First-principles data

[r2SCAN meta-GGA] amorphous phase of In-Ga-Zn-O with 1:2:1 cation stoichiometry, In atom (with a share of the trapped electrons; neighbours O at 2.14, 2.17, 2.23 and 2.61 Å; nearest metal Zn at 2.66 Å; 2.4 Å from the defect) at interstitial H (charge -1; as a hydroxyl; nearest metals Ga at 2.3 Å, In at 2.4 Å, Ga at 2.6 Å, Zn at 2.6 Å and In at 2.6 Å) (remark: not checked against measurements; a learned potential made the glass; metals trap two of the electrons, and in HSE06 such forms are almost never as stable as charge +1; includes a lasting rearrangement of the glass; without the cell's charged background, about 0.2 eV higher per unit of positive charge; with the core hole its sign may differ): In 1s BE shift (initial state only) vs. mean In BE of the defect-free film = 0.11 eV, initial-state In 1s core-level shift (CLS) from the same atom's binding energy in the pristine structure = 0.61 eV
[r2SCAN meta-GGA] amorphous In-Ga-Zn oxide (In:Ga:Zn = 2:1:1), O atom (bonded to 1 In and 3 Zn; 3.52 Å from the defect) at an O vacancy holding two H (charge +2; as one H on metal and a hydroxyl; the missing O was bonded to 3 In and 1 Zn; nearest metals Zn at 1.8 Å, In at 2.1 Å, In at 2.4 Å, In at 2.4 Å and Ga at 3.8 Å) (remark: not checked against measurements; a learned potential made the glass; without the cell's charged background, about 0.2 eV higher per unit of positive charge; with the core hole its sign may differ): O 1s BE shift (initial state only) vs. mean O BE of the defect-free film = 0.06 eV, initial-state O 1s core-level shift (CLS) from the same atom's binding energy in the pristine structure = 0.06 eV
[B2GP-PLYP-D3(BJ)//ωB97X-D3(BJ)] gaseous SO, name: sulfur monoxide (remark: not checked against measurements): IP_vert = 10.36 eV, adiabatic IE = 10.32 eV, VEA = 0.83 eV, VDE (anion) = 1.13 eV
[LAK on r2SCAN geometries] amorphous InGaZnO4 of low density (5.24 g/cm³), Ga atom (neighbours O at 1.82, 1.82 and 1.87 Å; nearest metal Ga at 2.77 Å; 1.57 Å from the defect) with the most spin in its sphere at an O vacancy (charge +1; the missing O was bonded to 2 Ga and 1 Zn; nearest metals Ga at 1.6 Å, Ga at 1.8 Å, Zn at 2.0 Å, Zn at 3.1 Å and Ga at 3.7 Å) (remark: a learned potential made the glass; this form is never the stable one in HSE06): l = 0 component of the spin population in the atom's PAW augmentation sphere = 0.047 electrons, p-orbital spin population in the atom's PAW sphere = 0.087 electrons, l = 2 spin population in the atom's PAW augmentation sphere = 0.018 electrons
[r2SCAN+rVV10//rev-vdW-DF2] P2 adspecies on the Si termination of NbSi2(10-12) (remark: the same calculation in rev-vdW-DF2 missed its lab check; the surface itself rearranges): E_form using PH3 gas and H2 gas as references = -2.76 eV
[r2SCAN+rVV10] (001)-oriented silicon (2×1 surface, bare apart from the active site), band of the bend of GeH bonded to Ge and two Si (4 modes per cell) at the reacting site before the step H* + H* → H2(g) (at the two atoms of one dimer (Ge-H and Ge-H)), 2.4 nm² cell: harmonic frequency ω of the band's lowest-frequency mode = 539 cm⁻¹, harmonic wave number of the uppermost mode in the band = 574 cm⁻¹
[r2SCAN-D4//ωB97X-D3(BJ)] the gas-phase dissociative ionization e⁻ + SnH3(NEt2) → SnH3⁺ + NEt2 + 2 e⁻ (remark: not checked against measurements): thermochemical threshold at 0 K = 9.97 eV
[LAK on r2SCAN geometries] amorphous InZnO_x (In/Zn = 1/3), Zn atom (bonded to 4 O; 2.79 Å from the defect) at interstitial H (charge +1; as a hydroxyl; nearest metals Zn at 2.3 Å, Zn at 2.4 Å, Zn at 2.5 Å, Zn at 2.6 Å and Zn at 2.7 Å) (remark: such values missed their lab check; a learned potential made the glass): ⁶⁷Zn NMR quadrupolar coupling parameter C_Q = 15.1 MHz
[ωB97M-V/C-PCM//B3LYP-D4 with no outer waters and a literature proton hydration energy] aqueous-phase conversion of [Cu(C6H5N3)(H2O)2]⁺ to [Cu(C6H4N3)(H2O)] with release of H2O and H⁺, ligand, in any protonation state: benzotriazole (remark: the same calculation in ωB97M-V/SMD missed its lab check): pK_a at 25 °C = 4.4
[ωB97M-V//ωB97X-D3(BJ)] gas-phase ion-pair formation e⁻ + Ta(NtBu)Cl → Ta(NtBu)⁺ + Cl⁻ + e⁻ (remark: not checked against measurements; spin-contaminated; a ground state's spin is unsure): thermochemical threshold at 0 K = 7.83 eV
[r2SCAN + transition-state theory with r2SCAN vibrations] Zr2Si in I4/mcm, no. 140, Si self-interstitial (remark: this method missed its lab check on diffusion in compounds; a lower path may exist): log10 D_defect (cm²/s) at 300 °C, in-plane (⊥ c) = -14.1
[DD-r2SCAN + one-dimensional multiphonon theory with HSE06 coupling] monoclinic ZrO2, Hg substitutional on Zr, net spin 0 μB at charge 0 and 1 μB at charge -1, in a metastable form at charge 0 (remark: a lower electronic state was found; one charge is never the lowest (negative U); the host also self-traps holes; near or past the s-wave limit, so it only shows fast capture; such values missed their lab check badly, and real capture can be far faster): direct nonradiative multiphonon hole capture cross section at T = 300 K, initial charge state -1 = 2.3e-14 cm²
[harmonic transition-state theory on optB88-vdW//rev-vdW-DF2] CH3C(C)CH2* → CH2C(C)CH2* + H* on the Mo/N-terminated β-Mo2N(001) surface (remark: the same calculation in rev-vdW-DF2 missed its lab check on barriers): log₁₀ of the forward rate constant kf (s⁻¹) at 200 °C = 9.4, log₁₀ of the forward rate constant kf (s⁻¹) at 300 °C = 9.9, log₁₀ of the forward rate constant kf (s⁻¹) at 400 °C = 10.3, log10 of the reverse rate constant in s⁻¹ at 300 °C, per site at unit coverages = 5.1
[scalar-relativistic r2SCAN] free pair of neutral chlorine and thallium atoms, lowest electronic state found, positive if the Tl end is positive: dipole moment function μ(R) at R = 0.7 Å = 0.30 D, dipole moment function μ(R) at R = 0.8 Å = 1.70 D, dipole moment function μ(R) at R = 0.9 Å = 1.18 D, dipole moment function μ(R) at R = 1 Å = 0.34 D, dipole moment function μ(R) at R = 1.1 Å = -0.44 D, dipole moment function μ(R) at R = 1.2 Å = -1.06 D
[RPBE//r2SCAN+rVV10] NH2/H-terminated AlN(10-10) (one NH2 per surface Al, one H per surface N), reaction N-AlMe2* + N → N-AlMe(CH2)* + NH (hydrogen abstraction by a radical; following N-H* + AlMe3 → N-AlMe2* + CH4; the grafted Al is bonded to one N and one NH2 of the surface), 0.93 nm² cell (remark: not checked against measurements): Ea (from the adsorbed state) = 0.61 eV, barrier height measured from the separated reactants = 0.63 eV, activation barrier for the reverse reaction, starting from the adsorbed products = 0.11 eV, overall activation energy (maximum energy increase from any state to any later state, including desorption) = 0.63 eV
[DFT (PBEsol)] monoclinic P21/c HfO2 with 3.12% cation-site Mg doping and 1.56% of O sites vacant for charge compensation, clamped to the polar phase's (111) plane at +3% biaxial strain, in its own lowest orientation, one quasi-random Hf31MgO63 cell (remark: not checked against measurements): shortest pseudocubic lattice parameter = 4.959 Å, intermediate pseudocubic lattice parameter = 5.121 Å, longest edge of the pseudocubic cell = 5.319 Å